Within r²SCAN, AlCaSiN3 in P2_1 is found to have a cell volume per atom of 11.7 Å³/atom.

A phosphorus-on-oxygen substitution (P_O) (3-fold site) in orthorhombic AlAgO2 (1 out of 16) was studied in r²SCAN+D3(BJ)-ATM, where its total spin magnetic moment of the cell equals 1 Bohr magnetons and its largest local magnetic moment (spin contribution) equals 0.252 Bohr magnetons.